We ran ωB97X-D3(BJ) on an intermediate of the gas-phase ligand exchange Ru(Me-amd)2(CO)2 + AlCl3 → Ru(Me-amd)Cl(CO)2 + Al(Me-amd)Cl2 (singlet, with both the old and the new bonds; Me-amd: N,N'-dimethylacetamidinate) and found that its d(Ru–N) for the bond broken by the reaction is 2.13 Å, its Mayer bond order of the reaction's scissile Ru–N bond is 0.42, its d(Al–Cl) for the bond broken by the reaction is 2.19 Å, its Mayer bond order of the reaction's scissile Al–Cl bond is 0.80, its r(Ru–Cl) for the bond made in the reaction is 2.51 Å and its MBO of the Ru–Cl bond that forms in the reaction is 0.48.